First-principles data

Task: estimate the r2SCAN+rVV10 result for SnSb3 (Pmm2, no. 25).
Answer: optical absorption per unit volume of a small spherical particle in water between 400 and 700 nm 6.8 μm²/μm³ and optical absorption per unit volume of a small spherical particle in water between 700 and 1350 nm 1.9 μm²/μm³